| crystal | space group | functional | formation energy [eV atom⁻¹] |
|---|---|---|---|
| Nb2CrRu | Fm-3m | PBEsol | -0.15 |
| Zn6HfO8 | Fm-3m | r2SCAN | -1.86 |